Calculated properties

Task: estimate the r²SCAN result for Ba2Mg3Pt2 (No. 12).
Answer: DOS at E_F with SOC 0.45 per eV per atom

Task: estimate the r²SCAN result for Ca2Pd2Sn (Immm).
Answer: DOS at E_F with SOC 0.46 per eV per atom

Task: estimate the r²SCAN result for SrMg3Sn2 (No. 12).
Answer: DOS at E_F with SOC 0.33 per eV per atom

Q: What does r2SCAN+rVV10 give for AsIF3 (No. 7)?
A: The DOS at E_F with SOC is 0.10 per eV per atom.

Q: What does r²SCAN give for PdPt2Ga6 (No. 164)?
A: The DOS at E_F with SOC is 0.35 per eV per atom.

Task: estimate the r2SCAN+rVV10 result for Rb2Pu3Se6 (No. 12).
Answer: DOS at E_F with SOC 0.54 per eV per atom

Task: estimate the r²SCAN result for Ta4Mn3Co (Pmmm).
Answer: DOS at E_F with SOC 0.28 per eV per atom and binding energy per atom relative to free atoms (SOC included) 5.70 eV/atom

Q: What does r²SCAN give for Au5Sb (No. 123)?
A: The DOS at E_F with SOC is 0.26 per eV per atom.

Q: What does r²SCAN give for NiIr2Cu (No. 12)?
A: The DOS at E_F with SOC is 1.03 per eV per atom and the binding energy per atom relative to free atoms (SOC included) is 5.27 eV/atom.

Task: estimate the r²SCAN result for Sc4CoIr2 (No. 166).
Answer: DOS at E_F with SOC 0.67 per eV per atom and binding energy per atom relative to free atoms (SOC included) 5.52 eV/atom

Q: What does r²SCAN give for Mg3Bi (No. 194)?
A: The DOS at E_F with SOC is 0.39 per eV per atom.

Task: estimate the r²SCAN result for RhIrAl2 (No. 123).
Answer: DOS at E_F with SOC 0.26 per eV per atom and binding energy per atom relative to free atoms (SOC included) 5.80 eV/atom

Task: estimate the r²SCAN result for Sr3RhAu2 (No. 62).
Answer: DOS at E_F with SOC 0.56 per eV per atom

Task: estimate the r²SCAN result for Na2ScPaSe4 (P2/m).
Answer: DOS at E_F with SOC 0.44 per eV per atom

Q: What does r²SCAN give for LaRhAu2 (No. 15)?
A: The DOS at E_F with SOC is 0.35 per eV per atom.

Q: What does r2SCAN+rVV10 give for Rb2YbCuCl6 (No. 225)?
A: The DOS at E_F with SOC is 0.55 per eV per atom.